{"formula": "cubic ScAl3(111)/cubic ThO2(111), fit 2", "xc": "r²SCAN+rVV10 with HSE06 band edges", "remark": "this method failed a lab check: a barrier's change between two metals on one substrate", "electron barrier [eV]": 1.97, "hole barrier [eV]": 4.06}
{"formula": "monoclinic Nb6C5(11-1)/orthorhombic BaPdS2(110)", "xc": "r²SCAN+rVV10 with HSE06 band edges", "remark": "this method failed a lab check: a barrier's change between two metals on one substrate", "electron barrier [eV]": 0.000335, "hole barrier [eV]": 1.20}
{"formula": "P6422 TaSi2(10-10) on F-43m GaAs(110)", "xc": "r²SCAN+rVV10 with HSE06 band edges", "remark": "this method failed a lab check: a barrier's change between two metals on one substrate", "electron barrier [eV]": 0.775, "hole barrier [eV]": 0.530, "experimental value": "TaSi2 on GaAs: Schottky barrier for electrons = 0.78 eV (n-type, sputtered TaSi2 contact, anneal state unclear)"}
{"formula": "tetragonal Y2BiO2(101)/hexagonal MgTe(10-10)", "xc": "r²SCAN+rVV10 with HSE06 band edges", "remark": "this method failed a lab check: a barrier's change between two metals on one substrate", "electron barrier [eV]": 1.93, "hole barrier [eV]": 1.19}
{"formula": "Mg/Si(111) contact", "xc": "r²SCAN with HSE06 band edges", "electron barrier [eV]": 0.459, "hole barrier [eV]": 0.660, "experimental value": "Mg on Si: Schottky barrier for electrons = 0.4 eV (n-type), Schottky barrier for holes = 0.56 eV (single crystal, (111) face, p-type, C-V)"}
{"formula": "Ag(111)/polar orthorhombic hafnia-structured ZrO2(210) interface", "xc": "r²SCAN+rVV10 with HSE06 band edges", "electron barrier [eV]": 2.15}
{"formula": "hexagonal Ti(0001)/layered hexagonal MgMoN2(0001)", "xc": "r²SCAN+rVV10 with HSE06 band edges", "remark": "this method failed a lab check: a barrier's change between two metals on one substrate", "electron barrier [eV]": 1.51, "hole barrier [eV]": -0.229}
{"formula": "Ti/GaSb(110) contact", "xc": "r²SCAN with HSE06 band edges", "remark": "this method failed a lab check: a barrier's change between two contacts on one III–V crystal; this method failed a lab check: a barrier's change between two nitrides or other such compounds on Si or Ge", "electron barrier [eV]": 0.246, "hole barrier [eV]": 0.291}